Computed values

PbHg2ZnS4 [R3m]
functional: PBEsol0
computed band gap: 1.91 eV

W₂S₂SeTe, 2D form
functional: WC
computed band gap: 1.42 eV

ZnNb₅ [#123]
functional: DFT-PBEsol
computed band gap: 0.00 eV

SnZrPtSe₆ [#149]
functional: vdW-DF-cx
computed band gap: 0.54 eV

Zr₂HfO [#5]
functional: MGGAC
computed band gap: 0.00 eV

Cu2TlSe2 [I4/mmm]
functional: DFT-PBEsol
computed band gap: 0.00 eV

AlZn₃ScO₆ [#160]
functional: DFT-HSE06
computed band gap: 3.88 eV

MoW₃O₁₂ [#107], at a pressure of 12 GPa
functional: B3LYP
computed band gap: 1.89 eV